[r²SCAN] Pd2AgZn (space group Fm-3m), Fe on the Pd site, 1 in every 16 substituted: substitution energy = 1.72 eV
[HSEsol] Na3LiB4C4 (space group P-6m2): volume = 9.0 Å³ per atom
[rev-vdW-DF2] CaPd4P2(001) surface (space group P42/mnm), 3.7 Å slab: density of states within about 0.2 eV of the Fermi level = 0.491 states/eV per atom
[r²SCAN] K2TlInO4 (space group P2/m), Sn on the In site, 1 in every 4 substituted: substitution energy = 0.36 eV
[vdW-DF-cx] Ti3Cu2O(001) surface (space group P4132), 5.0 Å slab: work function = 3.49 eV
[r²SCAN] Mo2Ru3Si3Ge2 (space group P2/m), neutral Si vacancy (next to 2 Ge, 4 Mo, 4 Ru and 4 Si), 30-atom host supercell: density of states within about 0.4 eV of the Fermi level = 0.574 states/eV per atom
[r²SCAN] V7Si(100) surface (space group I4/mmm), 4.2 Å slab: work function = 4.45 eV
[MACE-MPA-0+D3(BJ) (machine-learned potential)] Ba2Zr3O8 (space group C2/m), (110) surface, 5.7 Å film: surface energy = 0.94 J/m²
[TM] c-zirconium(IV) nitride, Y on the Zr site, 1 in every 12 substituted (remark: doubtful: it includes the strain energy of another functional's geometry): substitution energy = 1.37 eV
[PBEsol] IrAsTe (space group P21/c): lowest optical phonon at the zone centre (negative if imaginary) = 90.67 cm⁻¹
[r2SCAN+SOC] PdZrWSe6, Sb on the Se site (site 4 of 6) in a sheet, 1 in every 18 substituted (remark: doubtful): work function = 5.46 eV
[r²SCAN] TaVGe (space group P4/nmm): volume = 15.2 Å³ per atom